A Si atom (in SiH3; bonded to 3 H, and to Ge of the surface) of the adsorbed product of the step Ge-H* + SiH3(NiPr2) → Ge-SiH3* + HNiPr2 on Ge(100)-(2×1), with one H on each dimer atom (coverage 0.78 per nm²) was studied in r2SCAN on r2SCAN+rVV10 geometries (remark: the product may have lower forms), where its Bader atomic charge q(Si) in the electronic ground state equals 2.08 e, its QTAIM charge of Si in the presence of the core hole, including the hole's charge equals 1.08 e and its Bader electron gain ΔN of the adsorbate in response to core ionization (overestimates the transferred charge) equals 0.79.